BaSrCa₄O₆ [C2/m, monoclinic] by rigid-ion Morse (force field) → bulk modulus B0 97 GPa
La₂ScTe₂S₂ (1 0 0) [I4/mmm, tetragonal], slab thickness = 11.9 Å by DFT-LDA (remark: doubtful) → electronic density of states near the Fermi level (within about 0.2 eV) 0.472 states/eV per atom
GaAl₂PSb₂ [Cm, monoclinic], neutral Sb-on-P antisite defect (Sb_P), 30 atoms per supercell, pure elements as reference by r2SCAN+rVV10 (remark: doubtful: it includes the strain energy of another functional's geometry) → E_f 0.70 eV
orthorhombic CsAgCl₂ (0 0 1), slab thickness = 11.1 Å by r²SCAN → average nearest-neighbour interatomic distance 2.793 angstrom, film thickness t from the outermost nuclear positions 8.816 angstrom, minimum distance between any two atoms 2.514 angstrom
HgZn3Se2Te2 [P3m1], Bi substituting for Se (next to 4 Zn), 1 in 8 by HSE03 (remark: doubtful) → total magnetization of the cell 0.000 μ_B, largest atomic spin magnetic moment 0.053 μ_B
Sr₂OsO₆ [P3̄, trigonal] by r²SCAN → cell parameter a 5.496 angstrom, lattice constant c 4.381 angstrom
HfZr₅C₅ [P1̄, triclinic], neutral Zr vacancy (V_Zr) (site 1 of 3), periodic cell with 33 atoms by HSE → electronic density of states near the Fermi level (within about 0.4 eV) 0.232 states/eV per atom
tetragonal BaWO₄ by optB86b-vdW+U → computed maximum gap around the Fermi energy 4.793 eV, computed HOMO-LUMO energy gap ΔEHL 4.793 eV
Ba₂CaPbSe₄ [P2/m, monoclinic] by GGA-PBEsol → bulk modulus B0 46 GPa
CdZn₄Se₄Te [C2, monoclinic] by SevenNet-l3i5 (machine-learned potential) → atomic volume 25.9 Å3/atom
InGaSe₃ [Cc, monoclinic] by PET-OMAD-S (machine-learned potential) → bulk modulus B0 27 GPa
Mn (101̄0) [P6₃/mmc, hexagonal], slab thickness = 8.5 Å by GGA-PBEsol (remark: doubtful) → electronic density of states near the Fermi level (within about 0.2 eV) 1.175 states/eV per atom, spin polarization near EF 5.03 %, largest atomic spin magnetic moment 2.250 μ_B
AuAlS₂ (0 0 1) [C2/c, monoclinic], slab thickness = 11.7 Å by HSE → electron affinity (EA) 3.67 eV
V₄CP₂N [P3̄m1, trigonal], O dopant on a N site (O_N), 1/4 substitution by HSE → electronic density of states near the Fermi level (within about 0.4 eV) 0.328 states/eV per atom
AgCu6 [R-3], (11-20) surface, 10.2 Å film by EAM (force field) → surface energy 1.31 J/m^2
BaIn₄Ge₂ [P4₂/mnm, tetragonal] by GGA-PBEsol → atomic volume 26.2 Å3/atom